First-principles data

Calculations on the reaction Co(tmeda)Cl2* → CoCl2* + tmeda* on Co/Si-terminated CoSi(100) precovered with 6.4 Cl per nm² (1.56 nm² cell, tmeda: tetramethylethylenediamine) with RPBE//rev-vdW-DF2 (remark: the barrier may be far too high, as the path may not begin at the reactant's lowest pose; any barrier to entering the layer is left out; only an estimate, as no saddle converged) yield an energy of the activated complex relative to the reactant in the gas phase of 2.07 eV.

Calculations on C bound to the N vacancy in WN [Pm-3m] (C at a site neighboring 4 W) with DFT (r2SCAN) yield an energy quantum of the softest of the three localised carbon vibrations with the host held fixed of 51 meV, a second-lowest of the three local vibrational mode energies of C (host atoms fixed) of 100 meV and a highest C vibrational frequency ħω in the rigid-lattice approximation of 100 meV.

With DFT (r2SCAN), we obtain for a magnesium-on-hafnium substitution adjacent to a sulfur-on-oxygen substitution (Mg_Hf–S_O) in m-HfO2 (net charge +2, at the O lattice position having 3 Hf atoms 2.04 to 2.14 Å away) (remark: such values missed their lab check) an O 1s XPS binding energy shift from the pristine host (initial-state approximation, one atom 5.1 Å away from the defect center) of 0.58 eV and an O 1s XPS binding energy shift from the pristine host (initial-state approximation, one atom 5.5 Å away from the defect center) of 0.76 eV.

With ωB97X-D3(BJ), we obtain for the homogeneous gas reaction in which NbI5 and Al(CH3)2Cl swap ligands to yield NbClI4 and Al(CH3)2I an entropy change of the reaction at 298 K and 1 bar of 8.0 J/(mol K) and a reaction zero-point energy change ΔE_ZPE of 0.4 kJ mol⁻¹.

With HSE06-D3(BJ)//r²SCAN+rVV10, we obtain for the reaction O-SnBr3* + H2O → O-SnBr2(OH)* + HBr (co-reactant's ligand exchange; following O-H* + SnBr4 → O-SnBr3* + HBr; the grafted Sn is bonded to three O of the surface) on non-crystalline InGaZnO4 with 6.9 surface OH per nm² (surface supercell of 1.16 nm²) (remark: not checked against measurements; one patch of a glass that a learned potential made) an energy of adsorption before reaction, with negative values for bound states of -1.14 eV and an E_rxn at the most stable site found (separated products vs. separated reactants) of 0.45 eV.

With ωB97X-D3(BJ), we obtain for the gas-phase ligand exchange Ir(acac)(CO)2 + GeH4 → IrH(CO)2 + GeH3OC(CH3)(CHC(CH3)(O)) (acac: acetylacetonate) an entropy change of the reaction at 298 K and 1 bar of 64.8 J/(mol K) and a reaction zero-point energy change ΔE_ZPE of -0.8 kJ mol⁻¹.

Calculations on a vacuum-separated ZrO2 (010) slab containing 6 cation planes and constructed from the non-centrosymmetric orthorhombic structure (space group Pca2_1) (polar axis along c, 2×1 supercell, clean surfaces, 2 Y substituting for Zr in the second cation layer, 1 O vacancy, both per 54 Å² supercell) with one-shot HSE06 on r²SCAN+rVV10 orbitals and geometries (remark: the same calculation in r2SCAN+rVV10 missed its lab check; the doped film is only metastable; the doped film is only metastable with the dopants in the middle; includes a rearrangement of a face with the dopants in the middle) yield an energy change on moving Y from the middle of the film to this layer (negative if favorable) of 0.180 eV per Y.

With DFT (r2SCAN), we obtain for Cd migration by the vacancy mechanism in NbSi2 [P6222] (on Si's site, paired with a vacancy of Si) (remark: not checked against measurements) a binding energy of the solute–vacancy pair (positive values mean binding) of 0.25 eV.

Calculations on the etch step (*Si)2SiI2 → the surface without it + SiI2(g) (SiI2 leaving; once the site has reacted with 1 HI) on Si(100)-2×1 with the dangling bond of every dimer atom saturated by one H (in-plane cell area of 1.18 nm²) with rev-vdW-DF2//r²SCAN+rVV10 (remark: r2SCAN+rVV10 missed its lab check on desorption) yield a ΔE for the reaction giving separated products of 2.80 eV.

Calculations on a tungsten-on-magnesium substitution (W_Mg) in MgAl2O4 spinel (Δμi = 0 for all elements, relative to the elemental phases) with hybrid DFT (HSE06) (remark: a hybrid suits this metal reservoir poorly; not checked against measurements) yield a defect formation energy ΔHD,q (q = 0, EF = EV) of 8.88 eV and a defect formation energy ΔHD,q (q = -2, EF = EV) of 21.74 eV.

With ωB97M-V/SMD//B3LYP-D4, we obtain for the aqueous cleavage of the Si-Si bond of Si(OH)2-Si on an edge of a ten-atom cage cut from silicon and capped with H, as on a (100) face (a cluster model of silicon) by F⁻ with NH4⁺ (3 further explicit waters, etchant at 1 mol/L, its parts already together, associative path) (remark: this method missed its lab check) a ΔG‡ component at 25 °C from the electronic energy in vacuum of -45.0 kJ mol⁻¹, a continuum solvation correction ΔΔG_solv to the free-energy barrier at 25 °C of 8.7 kJ mol⁻¹, a ΔZPE term of the free-energy barrier ΔG‡ at 25 °C of 11.0 kJ mol⁻¹, a thermal enthalpy contribution to ΔG‡ at 25 °C of -0.6 kJ mol⁻¹ and an entropic contribution (−TΔS‡) to the Gibbs free energy of activation at 25 °C of 59.1 kJ mol⁻¹.

With r²SCAN+rVV10, we obtain for a single Ta adatom on Nb(100) a d(ad–Nb), shortest, most stable site of 2.61 Å, a height above the topmost atom of the clean surface at the most stable adsorption site of 1.56 Å, a QTAIM (Bader) charge at the minimum-energy site of -0.41 e and an unsigned Hirshfeld spin moment of the adatom in its ground-state adsorption site of 0.00 μ_B.